Computed values

Crystal & Case & Functional & Remark & Result \\
\hline
amorphous oxide of In and Ga in the atomic ratio 1:2 & In atom (bonded to 6 O at 2.11 to 2.35 Å), quenched sample no. 7, free of defects & r2SCAN & such values missed their lab check, which had only other elements; a learned potential made the glass & ¹¹⁵In NMR quadrupolar coupling parameter C_Q 165 MHz; electric field gradient asymmetry parameter 0.66 \\
clean Al(111) & surface Al atom (bonded to 6 Al, and to Cl of the adsorbate; 0.4 Å above the adsorbate-free surface's top heavy atom) beside reacted SiHCl3 (split into Cl2HSi (on Al) and Cl (on Al)), adsorbed at a surface density of 0.91 × 10¹⁴ per cm² & RPBE ΔSCF on r2SCAN+rVV10 geometries & its lab check passed, but had no case like this; other products may be lower & EB(Al 2p3/2) (EF = 0, calibrated to one experimental line) 73.04 eV; aluminum 2p3/2 core-electron binding energy shift (ΔCEBE) from the same level in the substrate 0.40 eV \\
EtOH adsorbed on fluorinated α-Al2O3(1-102), with 8.2 terminal F and 8.2 bridging F per nm² & coverage 0.82 per nm², intact & rev-vdW-DF2//r2SCAN+rVV10 & not checked against measurements; the surface is metastable, as it has a lower form; a bond of the surface opens & adsorption energy E_ads (negative = exothermic) -2.11 eV \\
Ru at the Ir/TiN coincidence phase boundary with (111) planes facing each other and N-terminated TiN & most stable interstitial site, solute density one per 1.02 nm², cells matched 16:13 at the surfaces, in-plane twist 13.9°, TiN strains 0.8% and 0.8% & r2SCAN & not checked against measurements; an idealized interface, with no sites tried inside the TiN & solute segregation energy, referenced to a substitutional site in bulk Ir (negative values favour segregation) -0.08 eV \\
amorphous In2O3 & O atom (bonded to 3 In; 3.25 Å from the defect) at an O vacancy holding two H (charge 0; as two H on metals; the missing O was bonded to 3 In; nearest metals In at 2.2 Å, In at 2.3 Å, In at 2.4 Å, In at 3.2 Å and In at 3.2 Å) & r2SCAN & such values missed their lab check; a learned potential made the glass & ¹⁷O C_Q 6.17 MHz; electric field gradient asymmetry parameter 0.25 \\
SrTiO3 in the cubic Pm-3m structure with 12.5% of the Ti atoms replaced by Ta (2.1×10²¹ cm⁻³) & periodically repeated neutral dopants, lattice constants fixed at the undoped r2SCAN values, no SOC & TASK on r2SCAN geometries & not checked against measurements; forms that distort the whole host were lower & mean energy of the minority-spin Ta d level in the conduction band relative to the VBM 5.90 eV; minimum energy of the minority-spin Ta d band within the conduction band, measured from the valence-band edge 5.57 eV; top of the minority-spin Ta d-derived conduction-band states, measured from the valence band maximum 6.29 eV; degree of filling of the minority-spin tantalum d impurity level lying in the conduction band 0.0 %; localisation on Ta of the minority-spin Ta d level resonant in the conduction band 60 % \\
amorphous oxide of In and Zn in the atomic ratio 1:1 & O atom (of a hydroxyl; neighbours In at 2.12 Å (which has 6 O), In at 2.18 Å (6 O); H at 1.007 Å; 1.01 Å from the defect) at interstitial H (charge -1; as a hydroxyl; nearest metals In at 2.5 Å, In at 2.7 Å, In at 2.8 Å, In at 2.8 Å and In at 3.1 Å) & LAK on r2SCAN geometries & such values missed their lab check; a learned potential made the glass; it may ionize in a larger cell; metals trap two of the electrons, and in HSE06 such forms are almost never as stable as charge +1 & ¹⁷O C_Q 5.05 MHz; electric field gradient asymmetry parameter 0.60 \\
amorphous oxide of In and Zn in the atomic ratio 2:1 & O atom (bonded to 3 In and 1 Zn; 3.79 Å from the defect) at interstitial H (charge -1; as H on metal; nearest metals In at 1.8 Å, In at 1.9 Å, In at 3.0 Å, In at 3.4 Å and Zn at 3.7 Å) & LAK on r2SCAN geometries & such values missed their lab check; a learned potential made the glass; usually not the lowest form at this charge; includes a lasting rearrangement of the glass & ¹⁷O C_Q 1.93 MHz \\
wurtzite AlN & O_N–C_N center, charge +1, spin 1/2, about C1 symmetry, nucleus: Al with 3 N at 1.87 to 1.91 Å and 1 C at 1.95 Å, 1.95 Å from the atom with the most spin & HSE06 & the isotropic part lacks core polarization & smallest-magnitude principal component of A(²⁷Al) -6.95 MHz; principal ²⁷Al hyperfine coupling of second-largest magnitude -8.30 MHz; principal ²⁷Al hyperfine coupling of largest magnitude 14.4 MHz \\
amorphous phase of In-Ga-Zn-O with 3:2:1 cation stoichiometry & In atom (bonded to 6 O; 3.07 Å from the defect) at an O vacancy holding one H (charge -1; as H on metal; the missing O was bonded to 2 In and 1 Ga; nearest metals Ga at 1.7 Å, In at 1.8 Å, In at 2.2 Å, Ga at 3.1 Å and Ga at 3.4 Å) & r2SCAN & such values missed their lab check, which had only other elements; a learned potential made the glass; it may ionize in a larger cell; metals trap two of the electrons, and in HSE06 such forms are almost never as stable as charge +1 & ¹¹⁵In NMR quadrupolar coupling parameter C_Q -165 MHz; electric field gradient asymmetry parameter 0.78 \\
diamond-cubic Ge & Co_Ge defect, at the measured lattice, charge -1, spin 1, about C3v symmetry, nucleus: Ge with 4 Ge at 2.44 to 2.46 Å, 3.98 Å from the atom with the most spin, mean of 6 alike & HSE06 & sensitive to the k-mesh & local spin population from Voronoi analysis 0.013 electrons; PAW-sphere s spin population of the atom 0.003 electrons; spin-up minus spin-down p occupation in the atom's PAW sphere 0.003 electrons; Nd↑ − Nd↓ in the atom's PAW sphere 0.001 electrons \\
gaseous MgH(OMe) & name: hydrido(methoxo)magnesium & binary-encounter-Bethe (BEB) theory on G0W0 levels//ωB97X-D3(BJ) & not checked against measurements & electron-impact TICS at 10 eV 0.0156 Å²; electron-impact TICS at 12 eV 0.656 Å²; electron-impact TICS at 15 eV 1.77 Å²; electron-impact TICS at 20 eV 3.80 Å²; electron-impact TICS at 30 eV 6.33 Å²; electron-impact TICS at 50 eV 8.16 Å² \\